Computed values

Crystal & System & Method & Remark & Core-level C 1s binding-energy shift (relative to C bonded to 3 H and C in gaseous Si(OEt)4) [eV] & Initial-state part of the C 1s shift (relative to C bonded to 3 H and C in gaseous Si(OEt)4) [eV] & Final-state (screening) part of the C 1s shift (relative to C bonded to 3 H and C in gaseous Si(OEt)4) [eV] \\
\hline
α-cristobalite SiO2(101) with 4.9 single silanols per nm² & C atom (in C6H15O3Si; bonded to 3 H and C; one of 3 alike) of the adsorbed product of the step O-H* + Si(OEt)4 → O-Si(OEt)3* + EtOH, coverage 0.61 per nm² & r²SCAN ΔSCF on r²SCAN+rVV10 geometries & not checked against measurements; the product may have lower forms & -0.08 & 0.58 & -0.66 \\